Simulation summary

Ru5Cu3 intermetallic (P-6m2), lattice fixed to that of Ru5Pt3 by HSEsol -> theoretical energy gap 0.00 eV
HgCdSe2 (R3m) by DFT (r2SCAN) -> average volume per atom 29.2 Å3/atom
BaAg2S2 (P-3m1) by DFT (PBEsol) -> frequency of the highest optical mode at Γ in the computed cell 258.2 cm⁻¹
HfNbCSi (Pmn21) by DFT (PBEsol) (remark: without LO-TO splitting) -> maximum zone-center phonon frequency (no LO-TO splitting) 665 cm⁻¹
Pd2InF8 (C2/m), +0.5% uniaxial strain along [010] by optB88-vdW -> electronic density of states near the Fermi level (within about 0.4 eV) 0.241 states/eV per atom
NaSnBr3 (Cmc21), +1.5% biaxial strain in the (010) plane by r2SCAN+rVV10 -> strain energy per atom 1.143 meV/atom, average in-plane stress (tensile positive) 0.380 GPa
strontium ruthenium nitride Sr4RuN4 (C2/c) by DFT (r2SCAN) -> average volume per atom 18.5 Å3/atom
Bi2Sb4O8Se (P-1) by DFT (r2SCAN) (remark: without LO-TO splitting) -> maximum zone-center phonon frequency (no LO-TO splitting) 700 cm⁻¹